amorphous In-Ga-O with In:Ga = 1:5, O atom (bonded to 3 Ga; 3.83 Å from the defect) at interstitial H (charge -1; as a hydroxyl; nearest metals Ga at 2.4 Å, Ga at 2.7 Å, In at 2.7 Å, Ga at 2.9 Å and Ga at 3.6 Å); r²SCAN (remark: not checked against measurements; a learned potential made the glass; metals trap two of the electrons, and in HSE06 such forms are almost never as stable as charge +1; includes a lasting rearrangement of the glass; without the cell's charged background, about 0.2 eV higher per unit of positive charge; with the core hole its sign may differ); initial-state O 1s binding-energy shift (relative to its element's mean in the defect-free film): 0.23 eV; initial-state O 1s binding-energy shift (relative to the same atom without the defect): -0.01 eV
the gas-phase dissociative electron attachment e⁻ + WOCl4(NCMe) → WOCl3(NCMe)⁻ + Cl, NCMe: acetonitrile; r²SCAN-D4//ωB97X-D3(BJ) (remark: not checked against measurements; a ground state's spin is unsure); thermochemical threshold energy at 0 K: 0.97 eV
neutral Si–O bond hydrolysis in Si(OSiH₃)₂(OH)–OSiH₃ (SiO₂ cluster model) in water, associative reaction in pure water with 3 more waters included explicitly; ωB97M-V/C-PCM//B3LYP-D4 (remark: this method missed its lab check; the change with temperature is unreliable); log10 of the Eyring rate per bond in s⁻¹ (80 °C, in pure water): -2.0; log10 of the Eyring rate per bond in s⁻¹ (160 °C, in pure water): -1.1
hydroxyl-covered α-Al₂O₃(0001) surface bearing 15.3 bridging OH groups nm⁻², reaction O-H* + O-MoF5* → (O)2MoF4* + HF (later ligand exchange; following O-H* + MoF6 → O-MoF5* + HF; the grafted Mo is bonded to one O of the surface), cell cross-section 1.37 nm² parallel to the surface; ωB97M-V//r²SCAN+rVV10 (remark: r2SCAN+rVV10 missed its lab check on barriers; a higher saddle may lie on the way; a lower path may exist); activation barrier: 1.58 eV; reverse barrier (from the adsorbed products): 1.08 eV
amorphous InGaZnO4 with 6.9 OH per nm², surface Ga atom (bonded to 3 O, and to O of the adsorbate; 1.2 Å below the adsorbate-free surface's top heavy atom) beside intact adsorbed AlMe2(OiPr), coverage 0.86 per nm²; HSE06 ΔSCF on r²SCAN+rVV10 geometries (remark: its lab check passed, but had no case like this; one small patch, and a learned potential made the glass; the surface is metastable, as it has a lower form; a bond of the surface opens); core-level Ga 2p3/2 binding-energy shift (relative to the substrate's own line): 0.63 eV
gas-phase reaction RhF4 → RhF3 + F; a collision-limit estimate on PBE0-D3(BJ) with Lindemann falloff (remark: not checked against measurements); log10 of an upper bound on the rate constant in s⁻¹ (300 °C, in 100 Pa of N2): -9.5
the reaction Hacac* → acac* + H* on Rh(211), Hacac: acetylacetone (enol), acac: acetylacetonate; RPBE//rev-vdW-DF2; activation barrier from the adsorbed reactant: 0.92 eV; energy of the transition state relative to the gas-phase reactant: 0.43 eV
hexagonal molybdenum phosphide (MoP) in P-6m2, freestanding 1.12 nm thick membrane with (10-10) surface orientation, made, 8 atomic planes, top and bottom surfaces differ, upper one terminated by P; RPBE on rescaled r²SCAN geometries (remark: not checked against measurements); excess energy over the bulk crystal (0 K): 0.314 eV/atom; excess energy per nominal surface area (0 K): 1.93 J/m²
monoclinic HfO₂ in P2₁/c, magnesium at the hafnium position (Mg_Hf), charge state -2; HSE; distance from Mg to O (the nearest O): 2.01 Å; stretching force constant between Mg and O (the nearest O): 3.3 eV/Å²; distance from Mg to O (the 2nd nearest O): 2.07 Å; stretching force constant between Mg and O (the 2nd nearest O): 1.7 eV/Å²; distance from Mg to O (the 3rd nearest O): 2.13 Å; stretching force constant between Mg and O (the 3rd nearest O): 0.7 eV/Å²
bare Ru(0001) as against amorphous SiO₂ with 4.1 × 10¹⁴ OH/cm², initial uptake of bis(2,4-dimethylpentadienyl)ruthenium after the inhibitor acetylacetone (enol) (100 Pa; a layer with a one-molecule gap in each cell wherever it stays), at 10 Pa precursor; transition-state theory on optB88-vdW//r²SCAN+rVV10 (no better than guessing on published processes) (remark: r2SCAN+rVV10 missed its lab check on sticking probabilities; first steps on ideal surfaces, not a film's selectivity; one patch of a glass that a learned potential made; the limits are for a further step that takes 1 s or no time; the slab has a lower form; this approach missed its lab check on selectivity; uptake on Ru(0001) may be too high; uptake on SiO2 is rough); lower limit of log10 of the uptake rate on Ru(0001) over that on SiO2 (150 °C): -1.8; upper limit of log10 of the uptake rate on Ru(0001) over that on SiO2 (150 °C): 4.1
P21/c HfO₂ co-doped with 12.5% Gd and 6.25% Ge on the cation sublattice, charge-compensated by vacancies on 3.12% of O sites, zero pressure, one Hf₂₆Gd₄Ge₂O₆₂ SQS; r²SCAN (remark: not checked against measurements; a more distorted form of the stress-free monoclinic phase is lower); shortest edge of the pseudocubic cell: 5.138 Å; middle edge of the pseudocubic cell: 5.183 Å; longest edge of the pseudocubic cell: 5.363 Å
bond scission in adsorbed SiF₂I yielding SiF₂* + I* on the Ni/Si termination of NiSi(010) (Miller indices for b < a < c); harmonic transition-state theory on RPBE//rev-vdW-DF2; log10 of the forward rate constant in s⁻¹ (200 °C): 10.1; log10 of the forward rate constant in s⁻¹ (300 °C): 10.6; log10 of the forward rate constant in s⁻¹ (400 °C): 10.9; log10 of the backward rate constant in s⁻¹ (300 °C, per site at unit coverages): 5.9
the gas-phase dissociative ionization e⁻ + ZrH2F → ZrHF⁺ + H + 2 e⁻; r²SCAN-D4//ωB97X-D3(BJ) (remark: not checked against measurements); thermochemical threshold energy at 0 K: 10.18 eV
amorphous In-Ga oxide (In:Ga = 2:1), O atom (bonded to 2 In and 1 Ga at 1.81 to 2.19 Å), defect-free, quenched sample 2; r²SCAN with semicore states (remark: such values missed their lab check; a learned potential made the glass); quadrupole coupling C_Q of ¹⁷O: 6.17 MHz
6-layer stack of H-MoTe2 in AbA BcB AbA BcB AbA BcB stacking, registry given bottom first, anions in caps; r²SCAN+rVV10 (remark: not checked against measurements); share of the conduction band minimum on layer 5 from the bottom: 20 %; share of the conduction band minimum on layer 6 from the bottom: 5 %
hexagonal tin tantalum sulfide (SnTa₃S₆) in P6₃/mcm, structure optimized with r2SCAN; HSE; mean Fermi velocity: 5.01 ×10⁵ m/s
vapor-phase GeH₂ insertion into a bond of SiH₄ producing GeH₃SiH₃; transition-state theory with Eckart tunneling on CCSD(T)//ωB97X-D3(BJ) (remark: the same calculation in ωB97M-V missed its lab check on rates; overstated, as the saddle lies below the reactants; may be far slower at low pressure; its basis overbinds saddles with such heavy atoms, so the barrier is probably too low); log10 of the rate constant in cm³ molecule⁻¹ s⁻¹ (100 °C, high-pressure limit): -10.4; log10 of the rate constant in cm³ molecule⁻¹ s⁻¹ (200 °C, high-pressure limit): -10.7; log10 of the rate constant in cm³ molecule⁻¹ s⁻¹ (300 °C, high-pressure limit): -10.9; log10 of the rate constant in cm³ molecule⁻¹ s⁻¹ (400 °C, high-pressure limit): -11.0
H-terminated Ge(001)-(2×1) under +1.5% in-plane strain, reaction H* + H* → H2(g) (recombinative desorption) at the two atoms of one dimer (Ge-H and Ge-H), cell cross-section 2.64 nm² parallel to the surface; r²SCAN+rVV10 (remark: this method missed its lab check on barriers); activation barrier: 2.10 eV; reverse barrier (from the adsorbed products): 0.75 eV
the aqueous cleavage of the Ge-H bond of Ge(GeH3)2(SiH3)-H (a cluster model of SiGe) by HF2⁻, 3 further explicit waters, etchant at 1 mol/L, direct path with no adduct; ωB97M-V/SMD//B3LYP-D4 (remark: this method missed its lab check); electronic energy of the reactant complex relative to the separated reactants: -26.4 kJ/mol; electronic energy of the transition state relative to the separated reactants (Ge-F forms, Ge-H breaks and H transfer): 80.5 kJ/mol; electronic energy of the product complex relative to the separated reactants: -14.8 kJ/mol
alpha-quartz SiO₂, interstitial carbon (Cᵢ), charge -1, spin 1/2, about C1 symmetry, nucleus: Si with 3 O at 1.62 to 1.63 Å and 1 C at 1.81 Å, 1.81 Å from the atom with the most spin, mean of 2 alike; DD-PBE0 on HSE06 geometries (remark: the isotropic part lacks core polarization); isotropic ²⁹Si hyperfine coupling a: 49.6 MHz; axial ²⁹Si hyperfine coupling b (A∥ = a + 2b): -3.05 MHz
amorphous In-Ga-Zn-O (In:Ga:Zn = 5:1:6), O atom (bonded to 1 In and 3 Zn at 1.95 to 2.30 Å), no defects, quench #4; HSE06 on r²SCAN geometries (remark: such values missed their lab check; a learned potential made the glass); quadrupole coupling C_Q of ¹⁷O: -1.24 MHz
CH₂CH₂CHCHCH ring adsorbed on Mo(110); r²SCAN+rVV10//rev-vdW-DF2 (remark: the same calculation in rev-vdW-DF2 missed its lab check); formation energy (against CH4(g) and H2(g)): 3.83 eV
CoSi2 in Fm-3m, free-standing 1.84 nm thick (111) film, 18 atomic layers, both faces Si-terminated and cut 0.77 Å above the next Co layer; RPBE on rescaled r²SCAN geometries (remark: not checked against measurements); excess energy over the bulk crystal (0 K): 0.117 eV/atom; excess energy per nominal surface area (0 K): 1.35 J/m²
wurtzite ZnO(0001) with a bridging hydroxyl coverage of 5.6 OH/nm², reaction O-H* + SnBr4 → O-SnBr3* + HBr (first ligand exchange), cell cross-section 1.08 nm² parallel to the surface; ωB97M-V//r²SCAN+rVV10 (remark: r2SCAN+rVV10 missed its lab check on barriers; a higher saddle may lie on the way; the polar slab has an unscreened field; the saddle covers only a later part of the step; the saddle may be that of another motion); activation barrier (from the adsorbed state): 2.30 eV; transition-state energy (relative to the separated reactants): -0.64 eV; reverse barrier (from the adsorbed products): -0.01 eV; overall barrier (largest rise from any state to a later one, desorption included): 2.74 eV